compound, symmetry, system, theory, remark, result, lab value
In₂GaAlO₆, "R3, No. 146", -, PBE, -, lattice parameter a 5.262 Å; c-axis length 13.80 Å, -
cubic GaAs, -, -, PBE+D3, -, longitudinal sound speed in the polycrystalline material 4.922 km s⁻¹; transverse sound velocity vt of the polycrystalline aggregate 2.865 km s⁻¹; Debye temperature derived from elastic moduli 329.7 K, "longitudinal speed of sound = 5.24 km/s, transverse speed of sound = 3.35 km/s (300 K), Debye temperature = 350 K"
TiMoC2, R-3m, "neutral C vacancy, 28-atom cell", PBE, -, density of electronic states g(E) within roughly 0.4 eV on either side of the Fermi level 0.380 states/eV per atom, -
zinc blende ZnSe (110), -, slab thickness = 12.0 Å, SevenNet-l3i5 (machine-learned potential), -, E_surf 0.36 J/m2, "surface energy = 0.6 J/m² ((110) face, fracture energy, fracture experiments)"
zinc blende SiC, -, "Sn-on-Si substitution (SnSi), 1 of 16 replaced", HSE06@PBE, -, calculated widest band gap in the vicinity of the Fermi level 2.288 eV; calculated energy of the lowest unoccupied state relative to the highest occupied state 2.288 eV, "undoped SiC (3C, F-43m): band gap = 2.39 eV (298 K)"
HfNbCN, "R3m, No. 160", "neutral N-on-C antisite defect (NC), 28 atoms/cell", PBEsol, -, density of electronic states g(E) within roughly 0.4 eV on either side of the Fermi level 0.323 states/eV per atom, -
InBi (100), "P4/nmm, No. 129", slab thickness = 7.5 Å, PBEsol, doubtful: it includes the strain energy of another functional's geometry, E_surf 0.50 J/m2, -
MoReS₂Te₂, "Imm2, No. 44", "P-on-S substitution (PS) (next to 1 Mo and 2 Re), P doping level: 12.5%", PBEsol, -, density of electronic states g(E) within roughly 0.4 eV on either side of the Fermi level 0.456 states/eV per atom, -
LiGaTe₂ (11-20), "R3m, No. 160", slab thickness = 15.4 Å, PBE, -, ⟨dNN⟩ 2.604 Å; film thickness measured between the outermost atomic centers 14.56 Å; separation of the closest pair of atoms 2.489 Å, -
ScInAlN₃, "P3m1, No. 156", "neutral N vacancy defect (VN) (next to 3 Al and 3 In), 24 atoms per supercell, pure elements as reference", MACE-MPA-0 (machine-learned potential), -, energy of formation 2.06 eV, -
FeCoNi, P3m1, "neutral Fe vacancy, 27-atom cell", r2SCAN, -, density of electronic states g(E) within roughly 0.4 eV on either side of the Fermi level 0.938 states/eV per atom; spin polarisation of the electronic states near the Fermi level -71.85 %; total magnetization of the cell 46.05 μ_B; maximum site-projected spin moment 2.939 μ_B, -
monoclinic KCrF₃, -, -, PBE, -, net magnetization 0.80 μ_B/atom, -
NaTa₂O₆, "Fd-3m, No. 227", -, PBEsol, -, E_form -2.42 eV atom⁻¹, -
TaNbMo2P4, Amm2, "Pb substituting for Mo (site 1 of 2), 1 in 6", MACE-MPA-0 (machine-learned potential), -, energy of substitution 3.96 eV, -
GeSb₂Te₄, -, "neutral Te vacancy defect (VTe) (next to 6 Sb) in a sheet, 28 atoms per supercell, pure elements as reference", optB86b-vdW, doubtful: it includes the strain energy of another functional's geometry, energy of formation 1.59 eV, -
HfTiO₄, "I-4m2, No. 119", -, r2SCAN, -, calculated E_gap 2.67 eV, "HfTiO4 (orthorhombic, Pbcn): optical gap = 3.42 eV (film, as deposited, indirect allowed transition, XPS Hf:Ti 0.48:0.52, optical absorption)"